Calculated properties

+2 charge state of the peroxide created when holes self-trap in amorphous InGaZnO4 with its density lowered to 5.53 g/cm³, on atoms within a few Å of an O site at the VBM, initially bonded to Zn (1.89 Å), Zn (1.91 Å) and In (2.13 Å) by DD-PBE0 (remark: a learned potential made the glass; not checked against measurements, and a related check on crystals missed; a single hole may be bound too weakly; one site in one model) → defect correlation energy U_eff -0.03 eV
hydroxylated monoclinic ZrO2(-111) with 4.5 bridging OH nm⁻², reaction O-H* + HfCl4 → O-HfCl3* + HCl at a full inhibitor layer of bis(dimethylamino)dimethylsilane (bound by SiMe2(NMe2)2 + H* → SiC4H12N* + C2H7N; 2.3 per nm²), less one molecule per cell,, supercell area 1.33 nm², p_gas = 10 Pa by transition-state theory on r2SCAN+rVV10 (remark: not checked against measurements; with estimated vibrations) → Arrhenius activation energy for reaction from the adsorbed state (250 °C) 1.13 eV, log10 of the forward prefactor in s⁻¹ at 250 °C, with the adsorbed state as the initial state 13.1, log k (base 10, k in s⁻¹) for the surface reaction from the adsorbed state at 250 °C 2.2, log10(k_−1/s⁻¹) for the reverse step at 250 °C 8.4, Arrhenius-form activation energy for release of the gaseous product from the surface at 250 °C 0.28 eV, log10 of the pre-exponential of the product desorption step in s⁻¹ at 250 °C 15.2